cluster-model (Si10, H-capped, (100)-like) edge SiHF-Si bond under oxidation by peracetic acid (PAA) with HF in aqueous solution, 3 further explicit waters, etchant at 1 mol/L, its parts already together, multistep oxidation
functional: PBE0-D3(BJ)/SMD//B3LYP-D4
remark: this method missed its lab check; in ωB97M-V/SMD it lies below a neighboring minimum, so is no barrier from that side
Gibbs free energy of the first transition state (Si-O bond formation and H transfer) relative to the separated reactants at 25 °C: 47.5 kJ mol⁻¹

gas-phase dissociation MoO2(NH2)(iPr-amd)⁺ → MoO2(iPr-amd)⁺ + NH2, iPr-amd: N,N'-diisopropylacetamidinato
functional: ωB97M-V//ωB97X-D3(BJ)
remark: not checked against measurements
dissociation energy at 0 K: 2.19 eV

gas-phase dissociative electron attachment e⁻ + ScEt2(OH) → ScEt2⁻ + OH
functional: B2GP-PLYP-D3(BJ)//ωB97X-D3(BJ)
remark: not checked against measurements
0 K thermochemical threshold energy: 4.96 eV

reaction MoO2Br2* + SiI3* → MoO2Br* + SiBrI3* on tetragonal MoSi2(110) with a mixed Mo/Si termination
functional: harmonic transition-state theory on RPBE//rev-vdW-DF2
remark: a much lower path may exist
base-10 logarithm of the per-site forward rate constant in s⁻¹ at 200 °C and unit coverages: -0.2
base-10 logarithm of the per-site forward rate constant in s⁻¹ at 300 °C and unit coverages: 2.1
base-10 logarithm of the per-site forward rate constant in s⁻¹ at 400 °C and unit coverages: 3.8
base-10 logarithm of the per-site reverse rate constant in s⁻¹ at 300 °C and unit coverages: 7.1